The fluorine–carbon complex (F$_\text{i}$–C$_\text{i}$) in 4H-SiC (global-minimum configuration found for each charge state) was studied in DD-r2SCAN (remark: not checked against measurements), where its relaxation volume of the defect with charge -2, electron chemical potential at the VBM equals 18.1 Å^3, its relaxation volume ΔV$_{rel}$ of the -2 charge state, Fermi energy at the conduction band edge equals 17.2 Å^3, its strain derivative of the defect formation energy, dE_f/dε, for biaxial tension in the (001) plane, q = -2, E$_F$ at the VBM equals -506 meV/%, its dE_f/dε for uniaxial stress ∥ [100] (ε > 0 in tension, q = -2, E$_F$ = E$_{VBM}$, min. over orientations) equals -274 meV/% and its maximum strain derivative of the defect formation energy over orientations, uniaxial tension along [100], charge state -2, Fermi level at the VBM equals -166 meV/%.